{"compound": "trigonal Se", "space_group": "P3₁21", "method": "PET-MAD-S 1.6 (machine-learned potential)", "elastic stiffness coefficient c44 [GPa]": 7.28, "isotropic Poisson ratio (VRH)": 0.250, "experiment": "C44 = 14.9 GPa (hexagonal, single crystal, 300 K), Poisson's ratio = 0.27"}